crystal & symmetry & system & theory & remark & result \\
\hline
(101) In$_{5}$ZnMg$_{4}$ surface & P4/mmm & 12.6 Å thick layer & DFT (LDA) & doubtful & density of states within about 0.2 eV of the Fermi level 0.394 states/eV per atom \\
Ge$_{5}$Si$_{3}$ & P$\bar{4}$m2 & neutral Si antisite on the Ge site (site 1 of 3), 32-atom simulation cell, Ge-rich chemical potentials & DFT (r2SCAN) & - & formation energy -0.04 eV \\
(101) Ru$_{5}$TaSi$_{4}$ surface & P4/mmm & 11.4 Å thick layer & SG4 & - & density of states within about 0.2 eV of the Fermi level 0.459 states/eV per atom \\
(001) Ni$_{2}$Pt$_{4}$Co$_{3}$ surface & C2/m & 15.0 Å thick layer & hybrid DFT (HSE06) & doubtful: it includes the strain energy of another functional's geometry & surface energy 1.78 J/m² \\
SrCaNiZn & R3m & - & MACE-MPA-0 (machine-learned potential) & - & lowest optical phonon at the zone centre (negative if imaginary) 85.92 cm⁻¹ \\
Ba3Hf2VO9 & P-3m1 & neutral V interstitial, 30-atom cell, from the pure elements & DFT (LDA) & doubtful: it includes the strain energy of another functional's geometry & formation energy 3.83 eV \\
Sr2CoCuP2(11-20) surface & P-6m2, no. 187 & 3.9 Å thick & DFT (r2SCAN) & - & calculated band gap 1.02 eV \\
SnGe$_{6}$Si & R3m & C substituting for Ge (site 1 of 6), substitution level 1/24 & hybrid DFT (HSE06) & - & density of states within about 0.4 eV of the Fermi level 0.042 states/eV per atom \\
Pt$_{5}$PdW$_{2}$ & C222 & - & DFT-PBEsol & - & volume 14.9 Å³ per atom \\
(100) Ga$_{3}$V$_{5}$ surface & I$\bar{4}$m2 & 3.6 Å thick layer & DFT-PBEsol & - & work function 4.24 eV \\
NiSO$_{4}$ (nickel sulfate) & Cmcm & - & DFT-PBEsol & not the ground state & calculated widest gap near the Fermi level 0.695 eV; calculated gap between filled and empty levels 0.695 eV \\
(110) Ir$_{5}$NbTa$_{4}$ surface & P4/mmm & 8.1 Å thick layer & rev-vdW-DF2 & doubtful: it includes the strain energy of another functional's geometry & surface energy 3.25 J/m² \\